First-principles data

| Crystal | Symmetry | System | Method | Remark | net magnetization [μ_B/atom] |
|---|---|---|---|---|---|
| iron germanide Fe13Ge3 | #221 | - | PBEsol | - | 1.54 |
| calcium silver titanium nitride Ca4AgTiN2 | #38 | in the unit cell of Ca4AgSnN2 | r²SCAN | - | 0.39 |
| cobalt zinc silicide Co4ZnSi3 | #146 | (0001) plane strained biaxially by -2.4% | PBEsol | - | 0.12 |
| intermetallic CoCu4Al2 | #107 | - | HSE06 | - | 0.29 |
| B20 CrGe | P213 | -1% biaxial strain in the (001) plane | rSCAN | - | 0.95 |
| neptunium(III) chloride (NpCl3) | #176 | - | revM06 | - | 1.00 |
| UCo2Si2 | Fmmm | +3% biaxial strain in the (001) plane, other dimensions held | PBEsol | - | 0.21 |
| intermetallic CoAu2SnIn | #156 | (10-11)-layered antiferromagnetic order | PBEsol | - | 0.00 |
| RbCoGaF6 | P312 | - | HSE06 | - | 0.33 |
| manganese zinc copper telluride MnZnCu2Te4 | #111 | - | r²SCAN | not the ground state | 0.00 |
| Sr3NiN3 | Cmcm | - | LDA | - | 0.00 |
| intermetallic Co4Ga | #87 | (001) plane strained biaxially by -2.4% | PBEsol | - | 1.03 |
| S2 Se4 V2 W1 | #156 | (11-20)-layered antiferromagnetic order | rev-vdW-DF2 | - | 0.00 |
| intermetallic Fe7Co2 | #164 | - | HSEsol | - | 2.54 |
| intermetallic MnFeCo3Ni3 | #12 | - | PBEsol | - | 1.37 |
| cobalt gallium germanide CoGaGe | #129 | +2.4% biaxial strain parallel to (001), zero out-of-plane strain | rMS-RPBEl | - | 0.21 |